Formula	Symmetry	Method	Result
NaTl2ScF6	Fm-3m	r2SCAN, harmonic	ω_max (r2SCAN) 529 cm^-1; minimum r2SCAN phonon frequency at cell-doubling zone-boundary points (negative if imaginary) 31 cm^-1; r2SCAN ratio of the top to the bottom of the first phonon gap (1 if gapless) 1.3; square root of the one-axis MSD of fluorine atoms at 0 K calculated with the r²SCAN functional 0.0791 angstrom; average F-projected phonon frequency (r2SCAN) 226 cm^-1; fluorine mean force constant ⟨F⟩ calculated with r2SCAN 82 N/m
Sc3GeS2	Immm	r2SCAN, harmonic	ω_max (r2SCAN) 296 cm^-1; minimum r2SCAN phonon frequency at cell-doubling zone-boundary points (negative if imaginary) 86 cm^-1; r2SCAN ratio of the top to the bottom of the first phonon gap (1 if gapless) 1; square root of the one-axis MSD of germanium atoms at 0 K calculated with the r²SCAN functional 0.038 angstrom; germanium phonon band centre ω_av (r2SCAN) 189 cm^-1; germanium mean force constant ⟨F⟩ calculated with r2SCAN 172 N/m
Ti2Fe2Ir2ZnSi	No. 99	r2SCAN, harmonic	ω_max (r2SCAN) 427 cm^-1; minimum r2SCAN phonon frequency at cell-doubling zone-boundary points (negative if imaginary) 79 cm^-1; r2SCAN ratio of the top to the bottom of the first phonon gap (1 if gapless) 1; square root of the one-axis MSD of zinc atoms at 0 K calculated with the r²SCAN functional 0.0371 angstrom; zinc phonon band centre ω_av (r2SCAN) 203 cm^-1; zinc mean force constant ⟨F⟩ calculated with r2SCAN 168 N/m
V3Co2PN	No. 123	r2SCAN, harmonic	ω_max (r2SCAN) 639 cm^-1; minimum r2SCAN phonon frequency at cell-doubling zone-boundary points (negative if imaginary) 54 cm^-1; r2SCAN ratio of the top to the bottom of the first phonon gap (1 if gapless) 1.52; volumetric lattice heat capacity C_V/V at 298 K from r2SCAN harmonic phonons 3.2 MJ/(m³·K)
CaAl2O4	P21/m	r2SCAN, harmonic	ω_max (r2SCAN) 843 cm^-1; r2SCAN ω_min at q-points doubling the primitive cell (< 0 if imaginary) 76 cm^-1; r2SCAN ratio of the top to the bottom of the first phonon gap (1 if gapless) 1